In2Al3Sb2As3 in R3m, no. 160
functional: r²SCAN
remark: doubtful: the gap is so narrow that the bands may be crossed or inverted
calculated smallest valence-to-conduction band gap at the same k-point: 0.088 eV

BaFe2ZrO6 in R3, no. 146
functional: rigid-ion Morse (force field)
GH: 69.12 GPa
VRH-averaged elastic modulus E: 179.3 GPa
C11: 286.0 GPa
C12: 124.0 GPa
C13: 78.69 GPa
C33: 214.7 GPa

SnGe5Si2 in P3m1, no. 156, -1% uniaxial strain along [0001]
functional: GGA-PBEsol
mean atomic volume: 23 Å3/atom

gamma-HMnO2 in P2_1/c, no. 14, at 8 GPa
functional: PBE+U
effective mass of electrons: 1.52 m_e

MgZn2O3 in I-4m2, +1% biaxial strain in the (100) plane, other dimensions held
functional: GGA-PBEsol
remark: without LO-TO splitting
highest-frequency Γ mode without LO–TO splitting: 566 cm-1

HfZrTi2Si4 in Pm, no. 6
functional: GGA-PBEsol
mean atomic volume: 16 Å3/atom

SrCaHfIrO6 in I-4, no. 82
functional: GGA-PBEsol
E_form: -2.6 eV atom⁻¹

B3Al2Sb5 in C2, no. 5
functional: PBE+D3(BJ)
effective mass of electrons: 0.30 m_e

WMoO6, ultrathin sheet, +3% biaxial strain in its plane
functional: HSE
remark: doubtful
EA: 7.9 eV

GeSi5C5Sn in P3m1, no. 156, -1% biaxial strain in the (0001) plane
functional: GFN1-xTB (tight binding)
mean atomic volume: 13 Å3/atom

CdZnS2 in P3m1, no. 156
functional: PET-MAD-S 1.6 (machine-learned potential)
lowest optical-branch frequency at the BZ center (negative for an imaginary mode): 52.10 cm-1

WVAs2Cl2 in P-6m2, no. 187, at 6 GPa
functional: PBE+D3(BJ)
DOS near EF (about ±0.2 eV): 0.586 states/eV per atom

MgCd2ZnS4 in P3m1, no. 156
functional: GGA-PBEsol
reciprocal of the direction-averaged inverse hole effective mass: 0.498 m_e

ZrTi2VSi4 in Pmmm, no. 47
functional: LDA
remark: without LO-TO splitting
highest-frequency Γ mode without LO–TO splitting: 416 cm-1

wurtzite gallium antimonide, at 2 GPa
functional: GGA-PBEsol
mean atomic volume: 27 Å3/atom

HfSSe in Pm, no. 6, -1% biaxial strain in the (001) plane
functional: MACE-MPA-0+D3(BJ) (machine-learned potential)
ΔE vs. the undeformed cell: 2.204 meV atom⁻¹
average in-plane stress (tensile positive): -1.594 GPa

Si2CN4 in Aea2, no. 41, +2.4% biaxial strain in the (001) plane, other dimensions held
functional: GGA-PBEsol
ΔE vs. the undeformed cell: 21.00 meV atom⁻¹
average in-plane stress (tensile positive): 10.32 GPa

Na2TaNbO6 in P4/mmm
functional: LDA
calculated electronic band gap: 1.5 eV

PtOTe in P3m1
functional: GGA-PBE
lowest optical-branch frequency at the BZ center (negative for an imaginary mode): 121.2 cm-1

TaNi3GeSi3 in Pm, no. 6, -0.75% biaxial strain in the (001) plane
functional: revTPSS
mean atomic volume: 13 Å3/atom

InGa5P6 in Cm, no. 8
functional: GGA-PBE
effective mass of electrons: 0.13 m_e

SnSi3O8 in C2, no. 5, +1% biaxial strain in the (001) plane
functional: GGA-PBE
mean atomic volume: 17 Å3/atom

SrAl2ZrO6 in R32, no. 155
functional: SevenNet-0 (machine-learned potential)
E_form: -3.0 eV atom⁻¹

Cu6SeS5 in Cm, no. 8
functional: GGA-PBEsol
mean atomic volume: 17 Å3/atom